a free-standing (110) film of 4 cation layers cut from non-polar orthorhombic (Pbcn) HfO2, indexed on a 4.9 × 5.7 × 5.2 Å cell, with 3 H2O taken up on each face per 39 Å² cell by r²SCAN+rVV10 (remark: not checked against measurements; some molecules are loosely bound and turn easily; sensitive to the arrangement of H) => magnitude of the vacuum potential step across the slab 0.01 eV, shift in bulk-based ionization potential from the bare-slab value (averaged over both surfaces) 0.38 eV
antipolar o-ZrO₂ (100) film (Pbca, freestanding, 6 cation layers thick), indexing cell 10.1 Å × 5.3 Å × 5.1 Å, NH₃ uptake of 2 per 27 Å² per side by PBEsol on r²SCAN+rVV10 geometries (remark: not checked against measurements; sensitive to the arrangement of H) => magnitude of the vacuum potential step across the slab 0.00 eV
isolated GaN(11-20) slab of 10 cation planes built from the P6_3mc wurtzite phase, H₂O coverage of 4 per 29 Å² on each side by r²SCAN+rVV10 (remark: not checked against measurements; some molecules are loosely bound and turn easily; sensitive to the arrangement of H) => magnitude of the vacuum potential step across the slab 0.01 eV, shift in bulk-based ionization potential from the bare-slab value (averaged over both surfaces) -0.62 eV
unsupported 6-cation-layer (010) slab cleaved from ferroelectric o-Hf₀.₅Zr₀.₅O₂ (Pca21), polarization along the c axis, alternating Hf/Zr layers, coverage of 2 H₂O per 27 Å² on each surface by PBEsol on r²SCAN+rVV10 geometries (remark: not checked against measurements; sensitive to the arrangement of H) => magnitude of the vacuum potential step across the slab 0.00 eV
a free-standing (01-12) film of 8 cation layers cut from α (corundum, R-3c) Al2O3, indexed on a 4.8 × 4.8 × 13.0 Å cell, with 2 HF taken up on each face per 24 Å² cell by LDA on r²SCAN+rVV10 geometries (remark: not checked against measurements; sensitive to the arrangement of H) => magnitude of the vacuum potential step across the slab 0.00 eV
freestanding anatase (I41/amd) TiO₂ (110) slab with 12 cation layers, H₂O coverage of 1 per 25 Å² on each side by PBEsol on r²SCAN+rVV10 geometries (remark: not checked against measurements; sensitive to the arrangement of H) => magnitude of the vacuum potential step across the slab 0.00 eV
a free-standing (001) film of 6 cation layers cut from β (C2/m) Ga2O3, indexed on a 12.2 × 3.0 × 5.8 Å cell, 2×1 cell, with 2 H2O taken up on each face per 37 Å² cell by LDA on r²SCAN+rVV10 geometries (remark: not checked against measurements; sensitive to the arrangement of H) => magnitude of the vacuum potential step across the slab 0.00 eV